Q: What does SCAN+rVV10 give for TiMg (101) (space group P4/nmm, no. 129) (8.2 Å film) (remark: doubtful: it includes the strain energy of another functional's geometry)?
A: The E_surf is 1.57 J m⁻².

Task: estimate the LAK result for AlIn3N3P (010) (space group Cm, no. 8) (3.6 Å film).
Answer: work function φ 4.36 eV

Q: What does PBEsol give for OsCrKO6 (space group P312, no. 149) (remark: not the ground state; doubtful)?
A: The lowest q = 0 optical phonon frequency ν_opt (minus sign if imaginary) is 97.12 cm-1.

Q: What does HSE06 give for SnZnCu2SeTe3 (space group Cm, no. 8) (remark: doubtful)?
A: The calculated lowest direct band-gap energy E_dir is 0.498 eV.

Task: estimate the r2SCAN+D3(BJ)-ATM result for ZrCa2O4 (100) (space group Pbam, no. 55) (5.7 Å film).
Answer: E_vac − E_CBM 2.87 eV

Q: What does AM05 give for Pt2La3Si4 (space group C2/m, no. 12)?
A: The D(E) averaged from about 0.4 eV below to about 0.4 eV above E_F is 0.612 states/eV per atom.

Q: What does PBEsol give for Cu substituting for W in scheelite SrWO4 (space group I41/a) (1 in 8)?
A: The substitution energy E_sub is 12.85 eV.

Q: What does HSE06 give for Mn on the Cd site (site 3 of 5) in Hg2Cd5S6Se (space group Imm2, no. 44) (1 in 10)?
A: The calculated max. energy gap near E_F is 1.199 eV, the calculated E_LUMO − E_HOMO is 1.199 eV, the total spin moment per cell is 5 μB and the largest on-site spin moment is 4.496 μB.